First-principles data

We ran PBEsol on Ca3AlO (Pm-3m) (-1% uniaxial strain along [110]) (remark: doubtful: the k-mesh, or the interpolation on it, may be too coarse) and found that its strain energy E_s is 0.683 meV atom⁻¹ and its tension-positive uniaxial stress is -0.955 GPa. We ran MACE-MPA-0 (machine-learned potential) on InGa4P2As3 (R3m) (+1.2% biaxial strain in the (0001) plane) and found that its strain energy E_s is 2.962 meV atom⁻¹ and its mean in-plane normal stress in the tension-positive convention is 1.637 GPa. When Rb2MgCdF6 (Fm-3m) (+1.5% biaxial strain in the (001) plane) is calculated with r2SCAN+SOC, the strain energy E_s is 2.923 meV atom⁻¹ and the mean in-plane normal stress in the tension-positive convention is 2.006 GPa. We ran rigid-ion Morse (force field) on rutile tin dioxide (+1.5% shear strain between [100] and [001]) and found that its strain energy E_s is 1.054 meV atom⁻¹ and its shearing stress is 1.880 GPa.